crystal & space group & system & method & remark & result \\
\hline
strontium rhodium fluoride (SrRhF₆) & R3̄ & - & WC & - & density of states within about 0.2 eV of the Fermi level 0.940 states/eV per atom; spin polarisation near the Fermi level -97.97 %; largest spin moment on one atom 0.628 μB \\
RbLi₂Bi intermetallic & R3m & - & WC & - & density of states within about 0.2 eV of the Fermi level 0.048 states/eV per atom \\
Ir₃Cu intermetallic & R3̄m & - & WC & - & density of states within about 0.2 eV of the Fermi level 0.788 states/eV per atom; mean Fermi velocity 5.622 10⁵ m/s \\
barium chromium nickel arsenide (BaCrNiAs₂) & I4̄m2 & (100)-plane biaxial strain: +3.6%, cell clamped out of plane & LDA & - & density of states within about 0.2 eV of the Fermi level 0.607 states/eV per atom; spin polarisation near the Fermi level 77.29 %; largest spin moment on one atom 2.207 μB \\
FeGe₃Se₂Te₂ & Cm & - & PBEsol & not the ground state & density of states within about 0.2 eV of the Fermi level 0.750 states/eV per atom; spin polarisation near the Fermi level -64.07 %; largest spin moment on one atom 2.993 μB \\
zirconium nickel silicide (ZrNiSi) & P6̄2m & - & optB86b-vdW & - & density of states within about 0.2 eV of the Fermi level 0.539 states/eV per atom \\
Ta4Rh & I4/m & - & optB88-vdW & - & density of states within about 0.2 eV of the Fermi level 0.701 states/eV per atom \\
zinc-blende SnGe & - & pressurized to 1.5 GPa & r2SCAN & - & density of states within about 0.2 eV of the Fermi level 0.010 states/eV per atom \\
Ti₂WNbRu₄ intermetallic & P4/mmm & - & r²SCAN+D3(BJ) & - & density of states within about 0.2 eV of the Fermi level 1.276 states/eV per atom \\
titanium vanadium sulfide (TiVS₄) & P2/m & fixed HfVS₄ cell & vdW-DF-C09 & - & density of states within about 0.2 eV of the Fermi level 0.559 states/eV per atom; spin polarisation near the Fermi level 77.40 %; largest spin moment on one atom 1.053 μB \\
SrCuSn3 & I4mm & on the lattice of SrCuGe3 & OFR2 & - & density of states within about 0.2 eV of the Fermi level 0.182 states/eV per atom \\
iron copper sulfide (FeCu₄S₄) & I4̄2m & - & HSE06 & - & density of states within about 0.2 eV of the Fermi level 0.259 states/eV per atom; spin polarisation near the Fermi level 92.81 %; largest spin moment on one atom 3.599 μB \\
VRh & P2/m & +2% biaxial strain in the (001) plane, other dimensions held & LDA & - & density of states within about 0.2 eV of the Fermi level 0.767 states/eV per atom; energy relative to the unstrained cell 20.15 meV/atom; mean in-plane stress, positive in tension 11.35 GPa \\
Ti₂Co intermetallic & I4/mmm & pressurized to 4 GPa & r²SCAN+rVV10 & - & density of states within about 0.2 eV of the Fermi level 0.747 states/eV per atom; mean Fermi velocity 3.478 10⁵ m/s; spin polarisation near the Fermi level 0.96 %; largest spin moment on one atom 1.155 μB \\
Au₃AsTe₄ & I4̄2m & (001) biaxial strain, ε = +1.5% & r2SCAN & - & density of states within about 0.2 eV of the Fermi level 0.419 states/eV per atom; energy relative to the unstrained cell 1.609 meV/atom; mean in-plane stress, positive in tension 0.538 GPa \\
RhIn2 & P4/mmm & - & HSE06 & - & density of states within about 0.2 eV of the Fermi level 0.384 states/eV per atom; mean Fermi velocity 9.074 10⁵ m/s; shear modulus (Hill average) 48.28 GPa; Young's modulus (Hill average) 126.2 GPa; elastic constant C11 193.1 GPa; elastic constant C12 38.46 GPa \\
magnesium mercury molybdenum nitride (MgHgMo₂N₄) & P3̄m1 & - & HSE06 & - & density of states within about 0.2 eV of the Fermi level 0.254 states/eV per atom \\
Au₂AgSn₂ intermetallic & P3m1 & - & r2SCAN & - & density of states within about 0.2 eV of the Fermi level 0.341 states/eV per atom; Drude plasma energy (mean over directions) 6.513 eV; Drude plasma energy (in the basal plane) 6.852 eV; Drude plasma energy (along c) 5.775 eV; resistivity times mean free path, ρλ (mean over directions) 13.14 10⁻¹⁶ Ω m²; resistivity times mean free path, ρλ (in the basal plane) 12.09 10⁻¹⁶ Ω m² \\
CaCuIn₂ intermetallic & Cmcm & pressurized to 2 GPa & PBEsol & - & density of states within about 0.2 eV of the Fermi level 0.296 states/eV per atom \\
YLa intermetallic & P3̄m1 & - & PBEsol & doubtful & density of states within about 0.2 eV of the Fermi level 1.837 states/eV per atom; mean Fermi velocity 2.092 10⁵ m/s \\
Mn₂Y₂CSi₂ & C2/m & pressurized to 1.5 GPa & HISS & - & density of states within about 0.2 eV of the Fermi level 0.239 states/eV per atom; spin polarisation near the Fermi level 42.58 %; largest spin moment on one atom 3.710 μB \\
HfNi₅ intermetallic & Cmmm & - & HISS & - & density of states within about 0.2 eV of the Fermi level 0.309 states/eV per atom \\
AgZr₂Au₃ intermetallic & P4/mmm & - & HSE06 & - & density of states within about 0.2 eV of the Fermi level 0.776 states/eV per atom \\
zirconium indium silicide (ZrIn₂Si) & I4/mmm & - & SCAN+rVV10 & - & density of states within about 0.2 eV of the Fermi level 0.491 states/eV per atom; mean Fermi velocity 5.627 10⁵ m/s \\